RPBE run on N diffusion along the Σ7 (0001) twist grain boundary in hcp Ru (remark: the same calculation in r2SCAN missed its lab check) finished: activation energy including any defect formation (along [3-1-20]) = 1.49 eV, activation energy including any defect formation (along [-15-40]) = 1.49 eV, activation energy in the easiest direction minus the bulk's = 0.62 eV, activation energy in the easiest direction minus the bulk's, plus the segregation energy = -0.75 eV
RPBE run on bulk diffusion of Pd in Cu (remark: the same calculation in r2SCAN missed its lab check) finished: activation energy including any defect formation = 1.82 eV
PBEsol run on Mn diffusion along the Σ5 (310)[001] symmetric tilt grain boundary in fcc Rh (remark: the same calculation in r2SCAN missed its lab check) finished: activation energy including any defect formation (along [001]) = 1.22 eV, activation energy including any defect formation (along [1-30]) = 1.40 eV, activation energy in the easiest direction minus the bulk's = -2.69 eV, activation energy in the easiest direction minus the bulk's, plus the segregation energy = -2.62 eV